First-principles data

Calculations on rock-salt columbium carbide with DFT (PBEsol) yield a density of 7.946 g/cm3, an average nearest-neighbor distance of 2.221 Å, a lattice constant a of 4.443 Å and a mean distance between the niobium site and the 6 closest atoms of 2.221 Å. As measured, NbC (Fm-3m) has a density of 7.8 g/cm³ (298 K) and a = 4.47 Å (face centered cubic).
Calculations on BaCa3S4 [Cmmm] (P-1 order) with hybrid DFT (HSE06) yield a density of 3.124 g/cm3, an average nearest-neighbor distance of 2.896 Å, a lattice constant a of 8.355 Å, a unit cell dimension b of 11.80 Å and a unit-cell parameter c of 4.161 Å.